Formula	Space group	System	Method	Remark	Result
oxidative attack of aqueous H2O2, together with HF, on the Si–Ge bond of the SiGe model cluster SiH(GeH3)2-GeH3	-	single-step oxidation, alternative to the lowest path found, 3 added explicit waters, 1 M preassembled etchant	ωB97M-V/C-PCM//B3LYP-D4	this method missed its lab check; ωB97M-V's barriers for Ge and SiGe are far above those from measured etch rates	ΔG‡ at 25 °C (maximum rise in G from the reactants or any prior minimum) 155.5 kJ mol⁻¹
wurtzite AlN	P63mc	Ir on Al's site, charge -2, spin 1, about C3v symmetry, nucleus: N with 3 Al at 1.82 to 1.83 Å and 1 Ir at 2.25 Å, 2.25 Å from the atom with the most spin, mean of 3 alike	DFT-HSE06	-	isotropic ¹⁴N hfcc 7.96 MHz; axial part b of the ¹⁴N hyperfine interaction (A∥ = a_iso + 2b) 1.81 MHz; ¹⁴N quadrupole coupling constant e²qQ/h 1.22 MHz; EFG asymmetry (V_xx − V_yy)/V_zz 0.12; Voronoi spin population of the atom 0.081 electrons; s-projected spin magnetization within the atom's PAW sphere 0.006 electrons
polar orthorhombic (Pca21) Hf0.5Zr0.5O2 with Ba on 3.12% of the cation sites and compensating vacancies on 1.56% of the O sites	-	clamped to the polar phase's (001) plane at -1% biaxial strain, in its own lowest orientation, one quasi-random Zr16Hf15BaO63 cell	HSE06 on r2SCAN+rVV10 geometries	not checked against measurements	highest occupied state relative to that of the polar Pca2_1 film (anion alignment) 0.00 eV; E_CBM − E_CBM(polar Pca21 film), aligned at the anions 0.00 eV
ligand-exchange pathway from GaF3 + SnCl4 to GaClF2 + SnCl3F in the gas phase	-	-	ωB97M-V on a saddle from the learned potential OrbMol-v2	not checked against measurements; DFT didn't confirm this saddle	E_el(TS) − E_el(separated reactants) for singlet step 2 of 2 -75.0 kJ mol⁻¹
single Bi adatom at a close-packed step of Rh(100)	-	-	transition-state theory on RPBE with PBEsol's prefactor	the same calculation in r2SCAN+rVV10 missed its lab check on barriers	k_terrace per path for hopping (T = 25 °C) 0.11 s⁻¹; k_terrace per path for hopping (T = 100 °C) 49 s⁻¹; k_terrace per path for hopping (T = 250 °C) 53000 s⁻¹; k_terrace per path for hopping (T = 400 °C) 2.5e+06 s⁻¹
corundum (alumina)	-	point defect Mo_{i}, charge +1, spin 1/2, about Ci symmetry, nucleus: O with 4 Al at 1.87 to 2.11 Å and 1 Mo at 2.14 Å, 2.14 Å from the atom with the most spin, mean of 2 alike	r2SCAN on HSE06 geometries	-	¹⁷O nuclear quadrupole coupling e²Qq/h 1.66 MHz; Voronoi spin population of the atom 0.019 electrons
HfCl4 + (CH3)2NNH2 → Hf(CH3N(CH3)NH)Cl3 + HCl (protonolysis, gas phase)	-	-	PBE0-D3(BJ)//ωB97X-D3(BJ)	the same calculation in ωB97M-V missed its lab check on transition metals' reaction enthalpies	enthalpy change of the reaction at 298 K 14.2 kJ mol⁻¹
the reaction SiH3Cl* → SiH3* + Cl* on Si-terminated Mo3Si(110) precovered with 17.0 O per nm²	-	1.35 nm² cell	harmonic transition-state theory on rev-vdW-DF2	this method missed its lab check on clean surfaces' barriers; the layer has a lower arrangement that the search missed; the barrier may be too high, as the path starts above the reactants' lowest state; the surface itself rearranges; counts from the reactant's rearranged layer; the top may be too high, as its layer is in a higher form than the reactant's; the search may have missed a lower arrangement of the layer; may include a further rebuilding of the surface	log10 of the reactive sticking coefficient at 300 °C, neglecting site blocking by the layer -26.5
magnesium zinc oxide MgZnO2	No. 26	point defect C_{Mg}, ordered phase of the alloy, optimal growth conditions for incorporation, chemical potentials of 0 eV (C) and -3.4 eV (Mg) relative to their elemental references	r2SCAN with HSE06 band edges	the host itself is unstable; the chemical potentials are unsure; not checked against measurements	defect formation energy at the valence band maximum (q = +2) -1.97 eV; defect formation energy at the valence band maximum (q = 0) 4.62 eV; formation energy for E_F in the middle of the band gap 1.89 eV
Na_Ru in a-Ru50Ti50	-	arithmetic mean over sites	PBEsol on r2SCAN geometries	not checked against measurements; a learned potential made the glass	site-substitution energy against elemental bulk Na and Ru 2.78 eV
substrate-free Hf0.5Zr0.5O2 film with a thickness of 6 cation layers, cut parallel to the (001) plane of the polar Pca21 crystal	-	polar axis c, Hf and Zr in alternate planes, with 1 × (O replaced by N on the positive face and H⁺ added on the negative face) per 26 Å² cell	HSE06 on r2SCAN+rVV10 geometries	not checked against measurements; rough, as the bare film leaves this phase	ΔE_rxn per surface charge pair for bare slab + NH3 → modified slab + H2O 3.061 eV
wurtzite AlN(0001) thin-film capacitor with its top and bottom Pt(111) electrodes shorted together	-	8 cation planes thick, fcc Pt strained to fit the film, abrupt single-domain model, with 1/3 N removed for each outermost cation at its top interface, polarized away from the top interface	r2SCAN+rVV10	not checked against measurements; an electrode reconstructed	normal component of the electric field within the film (negative if directed against the polarisation) 2.9 MV/cm